{"formula": "wolframite-type ScTaO4", "case": "(010) in-plane biaxial strain of +1.5%", "xc": "HSE06 hybrid DFT", "longest distance from Sc to its first shell of neighbours [Å]": 2.166, "strain normal to the (010) plane [%]": -1.393}